{"formula": "trigonal ordered Ga0.25Al0.75As0.25Sb0.75", "sg": "P3m1", "case": "(11-20) surface plane, d_slab = 8.5 Å", "xc": "sX-LDA", "ionization potential [eV]": 5.5}